Computed values

compound; symmetry; theory; electronic band gap at the r2SCAN+SOC level [eV]; experiment
monoclinic PbTe5O11; C2/c; r2SCAN + SOC; 3.45; -
triclinic Ba2Ti11O24; P1; r2SCAN + SOC; 3.16; -
tetragonal Na2USiO6; P42/m; r2SCAN + SOC; 2.28; -
rhombohedral tin disulfide; R-3m; r2SCAN + SOC; 1.81; SnS2 (hexagonal, P-3m1): band gap = 2.3 eV